SevenNet-l3i5 (machine-learned potential) run on Mg2Cd2Se3Te (space group C2), Cl(Se) center (site 2 of 2), 1 in 12 finished: ΔE_sub = -0.51 eV
r2SCAN run on CaYPt2 (space group Fm-3m), Al substituting for Pt, 1 in 16 finished: a-axis length = 6.951 angstrom, doped-site bond distance d_avg, averaged over the 8 nearest neighbours = 3.082 angstrom, ΔV_atom/V_atom = 0.951 %
HSEsol run on CaPt2Ga2 (space group I4/mmm), (1 0 0) face, 6.1 Å film finished: calculated band gap = 0.00 eV
optB86b-vdW run on Ge3Si4 (space group I-4m2), neutral Vac(Si) center (site 2 of 4), 28-atom cell, Ge-rich (remark: doubtful: it includes the strain energy of another functional's geometry) finished: defect formation enthalpy ΔHf = 2.73 eV